Task: estimate the r²SCAN result for InSiO3 in P-31m.
Answer: average atomic basin volume of indium from Bader analysis 22.6 Å³, average atomic basin volume of silicon from Bader analysis 2.5 Å³ and average atomic basin volume of oxygen from Bader analysis 13.3 Å³

Q: What does r²SCAN give for CoHoC2 in Amm2?
A: The average atomic basin volume of holmium from Bader analysis is 13.8 Å³, the average atomic basin volume of cobalt from Bader analysis is 12.2 Å³ and the average atomic basin volume of carbon from Bader analysis is 10.4 Å³.

Task: estimate the r²SCAN result for Ti6CoZn5 in Immm.
Answer: average atomic basin volume of titanium from Bader analysis 11.7 Å³, average atomic basin volume of cobalt from Bader analysis 18.4 Å³ and average atomic basin volume of zinc from Bader analysis 18.3 Å³

Q: What does r²SCAN+U give for zinc-blende CoO in F-43m?
A: The average atomic basin volume of cobalt from Bader analysis is 11.0 Å³ and the average atomic basin volume of oxygen from Bader analysis is 12.7 Å³.

Q: What does r²SCAN give for CoCeSi2 in Cmcm?
A: The average atomic basin volume of cerium from Bader analysis is 18.9 Å³, the average atomic basin volume of cobalt from Bader analysis is 14.2 Å³ and the average atomic basin volume of silicon from Bader analysis is 16.6 Å³.

Q: What does r²SCAN+U give for PuAg2Rb3Cl9 in C2/m?
A: The average atomic basin volume of rubidium from Bader analysis is 30.4 Å³, the average atomic basin volume of silver from Bader analysis is 18.5 Å³, the average atomic basin volume of plutonium from Bader analysis is 18.7 Å³ and the average atomic basin volume of chlorine from Bader analysis is 33.0 Å³.

Q: What does r²SCAN give for Ag2PtSr2 in Cmcm?
A: The average atomic basin volume of strontium from Bader analysis is 20.3 Å³, the average atomic basin volume of platinum from Bader analysis is 31.1 Å³ and the average atomic basin volume of silver from Bader analysis is 30.8 Å³.

Task: estimate the r²SCAN result for AgSr4Ba3 in P4/mmm.
Answer: average atomic basin volume of barium from Bader analysis 54.7 Å³, average atomic basin volume of strontium from Bader analysis 51.4 Å³ and average atomic basin volume of silver from Bader analysis 49.3 Å³

Q: What does r²SCAN+rVV10 give for RbKZn2Br6 in C2/c?
A: The average atomic basin volume of rubidium from Bader analysis is 29.6 Å³, the average atomic basin volume of potassium from Bader analysis is 22.6 Å³, the average atomic basin volume of zinc from Bader analysis is 13.7 Å³ and the average atomic basin volume of bromine from Bader analysis is 41.0 Å³.

Task: estimate the r²SCAN result for Ga3RuY in Pm-3m.
Answer: average atomic basin volume of yttrium from Bader analysis 14.7 Å³, average atomic basin volume of ruthenium from Bader analysis 20.1 Å³ and average atomic basin volume of gallium from Bader analysis 17.3 Å³

Task: estimate the r²SCAN result for Mo3TiN4 in Pm-3m.
Answer: average atomic basin volume of titanium from Bader analysis 7.9 Å³, average atomic basin volume of molybdenum from Bader analysis 11.0 Å³ and average atomic basin volume of nitrogen from Bader analysis 9.9 Å³

Q: What does r²SCAN give for RuCoYSi2 in I-4m2?
A: The average atomic basin volume of yttrium from Bader analysis is 14.4 Å³, the average atomic basin volume of cobalt from Bader analysis is 13.9 Å³, the average atomic basin volume of ruthenium from Bader analysis is 20.0 Å³ and the average atomic basin volume of silicon from Bader analysis is 14.7 Å³.

Task: estimate the r²SCAN+rVV10 result for MnY4Se7 in Cm.
Answer: average atomic basin volume of yttrium from Bader analysis 15.2 Å³, average atomic basin volume of manganese from Bader analysis 12.6 Å³ and average atomic basin volume of selenium from Bader analysis 32.0 Å³

Task: estimate the r²SCAN result for Nb3Ru4Sn in Pmma.
Answer: average atomic basin volume of niobium from Bader analysis 13.2 Å³, average atomic basin volume of ruthenium from Bader analysis 17.9 Å³ and average atomic basin volume of tin from Bader analysis 16.1 Å³

Q: What does r²SCAN+U give for CoBa3O5 in I4/mcm?
A: The average atomic basin volume of barium from Bader analysis is 23.2 Å³, the average atomic basin volume of cobalt from Bader analysis is 8.8 Å³ and the average atomic basin volume of oxygen from Bader analysis is 15.3 Å³.

Q: What does r²SCAN+rVV10 give for rock-salt GdSb?
A: The average atomic basin volume of gadolinium from Bader analysis is 19.3 Å³ and the average atomic basin volume of antimony from Bader analysis is 41.3 Å³.